Calculated properties

Task: estimate the DFT (r2SCAN) result for PrSF (space group P4/nmm, no. 129) (at 300 K).
Answer: median free path (heat carriers) 26 nm, median speed (heat carriers) 2.8 km/s and median lifetime (heat carriers) 8.5 ps

Task: estimate the HSE06 with spin–orbit coupling result for positive charge carriers (holes) in BiNbO₄ (space group I4₁/a, no. 88).
Answer: Seebeck coefficient at 600 K (doping 1e+18 per cm³) 736 μV/K, Seebeck coefficient at 600 K (doping 1e+19 per cm³) 538 μV/K, Seebeck coefficient at 600 K (doping 1e+20 per cm³) 341 μV/K and Seebeck coefficient at 600 K (doping 1e+21 per cm³) 150 μV/K

Q: What does r2SCAN+U and HSE06 give for FeAlO₃ (space group Pna2₁, no. 33) (remark: signs depend on the cell's orientation)?
A: The piezoelectric stress coefficient (e15) is -0.30 C/m², the piezoelectric stress coefficient (e24) is -0.17 C/m², the piezoelectric stress coefficient (e31) is 0.00 C/m², the piezoelectric stress coefficient (e32) is 0.22 C/m² and the piezoelectric stress coefficient (e33) is -0.46 C/m².

Q: What does HSE06 with spin–orbit coupling give for positive charge carriers (holes) in SrAu₂O₄ (space group I4₁/a, no. 88)?
A: The Seebeck coefficient at 900 K (doping 1e+18 per cm³) is 866 μV/K, the Seebeck coefficient at 900 K (doping 1e+19 per cm³) is 668 μV/K, the Seebeck coefficient at 900 K (doping 1e+20 per cm³) is 470 μV/K and the Seebeck coefficient at 900 K (doping 1e+21 per cm³) is 275 μV/K.

Q: What does DFT (r2SCAN) give for ordered Mg₀.₅Hg₀.₅SiAs₂ (space group I4̄, no. 82) (remark: signs depend on the cell's orientation)?
A: The electrons' part of the Pockels coefficient (r63) is -3.77 pm/V, the electrons' part of the Pockels coefficient (r41) is -3.92 pm/V, the electrons' part of the Pockels coefficient (r51) is 0.44 pm/V and the electrons' part of the Pockels coefficient (r13) is 0.42 pm/V.

Q: What does DFT (r2SCAN) give for La3NiInS7 (space group P63)?
A: The mean linear thermal expansion (100 K) is 5.4 ppm/K, the mean linear thermal expansion (200 K) is 8.4 ppm/K, the mean linear thermal expansion (300 K) is 9.2 ppm/K, the mean linear thermal expansion (400 K) is 9.6 ppm/K, the mean linear thermal expansion (500 K) is 9.7 ppm/K and the mean linear thermal expansion (700 K) is 9.9 ppm/K.

Q: What does r2SCAN+rVV10 give for ZnIn4P4S (space group R3m) (at 600 K)?
A: The lattice thermal conductivity is 5.1 W/(m K), the isotopically pure lattice thermal conductivity is 5.1 W/(m K), the lattice thermal conductivity in 100 nm grains is 2.9 W/(m K), the lattice thermal diffusivity is 3.1 mm²/s, the isochoric heat capacity is 1.65 MJ/(m³ K) and the heat capacity weighted anharmonic linewidth percent of frequency is 3.5.

Q: What does DFT (r2SCAN) give for D8m W₅Si₃ (at 300 K)?
A: The frequency below which heat is carried (50%) is 74 cm-1 and the frequency below which heat is carried (90%) is 169 cm-1.

Task: estimate the r2SCAN with spin–orbit coupling result for conduction electrons in HoAgTe₂ (space group P4̄2₁m, no. 113) (remark: The undoped crystal's own electrons and holes change the coefficient by 10 μV/K or more up to 10¹⁸ per cm³ at 900 K, and the second set's often at heavier doping and lower temperature too. Those values hang on the gap, and on giving electrons and holes the same relaxation time. r2SCAN usually makes a gap too narrow. In the DFT code and without spin-orbit coupling, HSE06 gives these bands a gap of 1.42 eV).
Answer: Seebeck coefficient at 600 K (doping 1e+18 per cm³) -597 μV/K, Seebeck coefficient at 600 K (doping 1e+19 per cm³) -401 μV/K, Seebeck coefficient at 600 K (doping 1e+20 per cm³) -221 μV/K and Seebeck coefficient at 600 K (doping 1e+21 per cm³) -93 μV/K

Task: estimate the r2SCAN with spin–orbit coupling result for positive charge carriers (holes) in Rb₂(N₃)I (space group P4/mbm, no. 127).
Answer: Seebeck coefficient at 600 K (doping 1e+18 per cm³) 772 μV/K, Seebeck coefficient at 600 K (doping 1e+19 per cm³) 574 μV/K, Seebeck coefficient at 600 K (doping 1e+20 per cm³) 376 μV/K and Seebeck coefficient at 600 K (doping 1e+21 per cm³) 184 μV/K

Task: estimate the r2SCAN+U result for SrNiF₄ (space group Cmc2₁, no. 36).
Answer: highest mode slope 9.5 cm-1/GPa, highest mode Gruneisen parameter 1.36, least Gruneisen parameter of modes from 50 cm-1 0.2 and bulk modulus 73 GPa

Task: estimate the DFT (r2SCAN) result for Nb₇B₄C₄ (space group Immm, no. 71) (remark: without LO-TO splitting).
Answer: highest zone-center phonon frequency 743 cm⁻¹